Computed values

B20 NiSi (P213), (001) surface, 13.4 Å film / DFT (LDA) / computed band gap: 0.00 eV [observed: bulk NiSi (Pnma): band gap 0 eV (metallic, no gap)]
RuWO₅ (Pmma), Nb on the W site, site fraction 1/4 / DFT-PBE / density of states within about 0.4 eV of the Fermi level: 0.220 states/eV per atom
CoIr3 (Imm2) / DFT-PBE / volume: 13.9 Å³/atom
D022 NbAl₃, Mn on the Nb site, with 20% manganese / DFT-r2SCAN / density of states within about 0.4 eV of the Fermi level: 0.159 states/eV per atom / spin polarisation near the Fermi level: -8.25 % / net spin moment of the cell: 2.224 μB / largest spin moment on one atom: 2.814 μB
Ta2NbN3 (P-6) / DFT-r2SCAN (remark: doubtful) / density of states within about 0.4 eV of the Fermi level: 0.108 states/eV per atom
Hf₄C₃N (R3̄m), (112̄0) face, slab thickness = 6.5 Å / DFT-PBE / work function: 3.24 eV
YTh₃ (Pm3̄m) / PET-MAD-S 1.6 (machine-learned potential) / formation energy: 0.00 eV/atom
gamma-TiAl (P4/mmm), (101) surface, 6.9 Å film / DFT-PBEsol / work function: 4.38 eV
antifluorite Li₂Se / HSE06@PBE / computed band gap: 3.78 eV
CsPbBr₂Cl (P4/mmm) / DFT-PBE (remark: doubtful: it includes the strain energy of another functional's geometry) / energy of mixing from CsPbCl3 and CsPbBr3 in the Pm-3m structure: 1.161 meV/atom
TiNb2CN2 (Imm2), (010) surface, 4.3 Å film / optB88-vdW (remark: doubtful: it includes the strain energy of another functional's geometry) / surface energy: 1.66 J/m2
Ag₂PdSn (Pmmn) / DFT (LDA) / volume: 16.5 Å³/atom
LiFeP (P4/nmm), (100) face, slab thickness = 7.3 Å / DFT-PBEsol (remark: doubtful) / work function: 4.29 eV
Ni₂GeSi, thin film exposing the (100) face, thickness ~9 Å, Pd replacing the outermost Ge atoms / DFT-PBE / work function: 4.84 eV
ScYO₃ (C2/m) / DFT-PBEsol / formation energy: -3.56 eV/atom
GeSiO₄ (C222₁), (110) face, slab thickness = 10.0 Å / DFT-PBE / ionization potential: 8.23 eV